{"compound": "FePtNi", "space_group": "Imm2", "method": "PBEsol", "DOS near E_F (about ±0.2 eV) [states/eV per atom]": 0.860, "average band velocity magnitude at E_F [10⁵ m/s]": 3.347, "spin polarization around the Fermi energy [%]": -37.73, "largest local spin magnetic moment μ_spin [μB]": 2.820}
{"compound": "Hf2TiS6", "space_group": "C2/m", "method": "rev-vdW-DF2", "hole effective mass m_h* harmonically averaged over directions [mₑ]": 0.620}